{"compound": "MgSr4Ba5(101) slab", "space_group": "P4/mmm", "system": "12.9 Å film", "method": "HSE06", "work function [eV]": 2.39}
{"compound": "MgYPd", "system": "(001) film, about 13 Å thick (on the ordered crystal's own axes), with Lu for the outermost Y", "method": "AM05", "work function [eV]": 2.65}
{"compound": "PtSrAs(100) slab", "space_group": "I41md", "system": "12.8 Å film", "method": "r2SCAN", "work function [eV]": 3.24}
{"compound": "PdPt2(110) slab", "space_group": "I4/mmm", "system": "5.9 Å film", "method": "LDA", "work function [eV]": 5.83}
{"compound": "Hf3S2SeTe3", "system": "neutral vacancy on the Se sublattice in a sheet, 36-atom cell", "method": "r2SCAN+D3(BJ)", "remark": "doubtful", "work function [eV]": 4.39}
{"compound": "SnTiSSe3", "space_group": "Pm", "system": "ultrathin sheet, 1 layer", "method": "r2SCAN", "work function [eV]": 5.99}
{"compound": "Y4La(0001) slab", "space_group": "R-3m", "system": "14.4 Å film", "method": "HSE06", "work function [eV]": 3.25}
{"compound": "Sn2In3Mg(010) slab", "space_group": "Cmmm", "system": "7.1 Å film", "method": "r2SCAN", "work function [eV]": 4.11}
{"compound": "TaHf2Si2(100) slab", "space_group": "P4/mbm", "system": "6.8 Å film", "method": "r2SCAN", "work function [eV]": 3.93}
{"compound": "bcc iron(110) slab", "system": "7.9 Å film", "method": "PBEsol", "work function [eV]": 4.96, "measured": "work function 5.05 eV (bcc, single crystal, (110) face)"}
{"compound": "Al4Ni2Co(0001) slab", "space_group": "R-3m", "system": "12.9 Å film", "method": "HSE06", "work function [eV]": 4.42}
{"compound": "GeSeTe", "space_group": "Pmm2", "system": "sheet, 1 layer", "method": "r2SCAN+D3(BJ)", "remark": "doubtful", "work function [eV]": 4.50}
{"compound": "Ga2Zr2La(100) slab", "space_group": "I4/mmm", "system": "6.4 Å film", "method": "HSE06", "work function [eV]": 3.28}
{"compound": "Al5Cu(101) slab", "space_group": "P4/mmm", "system": "5.4 Å film", "method": "r2SCAN", "work function [eV]": 4.23}
{"compound": "CoFeSrSi2(100) slab", "space_group": "I-4m2", "system": "11.9 Å film", "method": "r2SCAN", "remark": "doubtful", "work function [eV]": 3.87}
{"compound": "Rh3Mn2Sb(11-20) slab", "space_group": "P-3m1", "system": "8.7 Å film", "method": "HSE06", "work function [eV]": 4.62}